4H-SiC (P63mc) with Al on 6.25% of the Si sites (3.0×10²¹ cm⁻³), periodic array of neutral dopants, site beside 4 C (hexagonal), at the undoped r2SCAN lattice, site symmetry 3m, no spin-orbit coupling; HSE06 on r²SCAN geometries (remark: not checked against measurements; another form is close in energy, and other methods may prefer it); change in energy on doping of the lowest level arising from the conduction band edge splitting 0.086 eV; spectral weight of the lowest sublevel of the split CBM 80 %; ΔE_C on doping, 2nd-lowest sublevel of the split edge 0.289 eV; spectral weight of the second-lowest sublevel of the split CBM 14 %